| Crystal | Symmetry | Case | Method | Remark | Result |
|---|---|---|---|---|---|
| quartz (SiO2) | P3221, No. 154 | interstitial oxygen paired with arsenic incorporated on the silicon sublattice (O_i–As_Si), charge state -1 | r2SCAN | - | Bader charge on a single O atom at 3.9 Å from the defect centre -1.62 e; Bader charge on a single O atom at 5.3 Å from the defect centre -1.61 e |
| α-Al2O3 (0001) (hydroxylated, bridging OH: 15.3 nm⁻²) | - | surface O atom (bonded to H and 2 Al, and to Ga of the adsorbate; donating an H bond to O; 0.2 Å above the adsorbate-free surface's top heavy atom) beside the adsorbed product of the step O-H* + GaEt3 → O-GaEt2* + C2H6, areal coverage of 0.73 per square nanometer | r2SCAN on r2SCAN+rVV10 geometries | the product may have lower forms | Bader effective charge of oxygen in the ground state -1.47 e; atoms-in-molecules (AIM) charge on O with the core vacancy present and its charge counted -0.92 e |
| monoclinic ZrO2 | P21/c | Al on Zr's site next to interstitial F, charge -2, on the O site with 3 Zr at 2.05 to 2.16 Å | r2SCAN | - | Bader charge on a single O atom at 1.6 Å from the defect centre -1.28 e; Bader charge on a single Zr atom at 2.0 Å from the defect centre 2.66 e; Bader charge on a single O atom at 2.0 Å from the defect centre -1.47 e; Bader charge on a single O atom at 2.1 Å from the defect centre -1.42 e; Bader charge on a single Zr atom at 2.1 Å from the defect centre 2.66 e; Bader charge on a single O atom at 2.6 Å from the defect centre -1.39 e |
| surface-hydroxylated m-HfO2(-111) (2.3 OH_t and 2.3 OH_br per nm²) | - | O atom (bonded to C and Si, and to Hf of the surface) of intact adsorbed SiMe3(OEt), areal coverage of 0.76 per square nanometer | r2SCAN on r2SCAN+rVV10 geometries | - | Bader effective charge of oxygen in the ground state -1.38 e; atoms-in-molecules (AIM) charge on O with the core vacancy present and its charge counted -0.81 e; number of electrons gained by the adsorbate on core-hole formation from Bader analysis, which overestimates the charge transfer 0.13 |
| monoclinic ZnGaInO4 | P2/m, No. 10 | hydrogen in an interstitial position paired with nitrogen incorporated on the oxygen sublattice (H_i–N_O), Ga and Zn ordered in rows, charge 0, on the O site with 2 Ga at 1.90 Å and 2 Zn at 1.99 to 2.34 Å, atom: O with 1 Ga at 1.99 Å and 3 In at 2.19 to 2.28 Å, 2.2 Å from the defect | r2SCAN | - | ground-state partial charge on oxygen from Bader analysis -1.30 e; defect-induced change in the Bader charge on oxygen 0.00 e |